formula; symmetry; system; method; lowest zone-center optical phonon frequency (negative if imaginary) [cm⁻¹]
MoSe₂; -; 2D sheet, under an in-plane biaxial strain of -1%; LDA; 171.1
YI₃; -; 2D sheet; PBE; 28.61
β′-AuZn; -; +2% equibiaxial strain in (001); PBE; 121.0
HfZrVN3; P3m1; -; PET-OMat-S (machine-learned potential); 115.1
rhombohedral Mg₂HfGeO₆; #146; -; SevenNet-l3i5 (machine-learned potential); 145.1
tetragonal HfO₂; #137; uniaxial [001] strain of -1%; PBEsol; 105.6
monoclinic CoPd₃Si₄; #6; -; PET-OMat-S (machine-learned potential); 97.79
rhombohedral NbMo₃; #166; -; MACE-MPA-0 (machine-learned potential); 157.7
cubic TaWMo₂; #225; -; SevenNet-0 (machine-learned potential); 74.05
rhombohedral BaPbO₂; #166; -; MACE-MPA-0 (machine-learned potential); -136.8
SnSi3; P-4m2; +0.75% uniaxial strain along [110]; PBE; 97.71
TiCu; P-6m2; -; RPBE; 115.5